Computed values

## Ta₂W₂MoS₁₀, neutral tantalum antisite on the tungsten site (Ta_W) (site 1 of 2) in a sheet, 30-atom host supercell
DFT-HSE06 results
work function: 6.0 eV

## monoclinic Ge₄Si₉C (Cm)
DFT-PBEsol results
density of states N(E) averaged over approximately E_F ± 0.4 eV: 0.078 states/eV per atom
G_VRH: 61.67 GPa
VRH Young's modulus: 151.2 GPa
polycrystalline Poisson's ratio ν (Hill average): 0.226
Vickers hardness (empirical model): 9.312 GPa
aggregate compressional wave velocity V_P: 7.071 km s⁻¹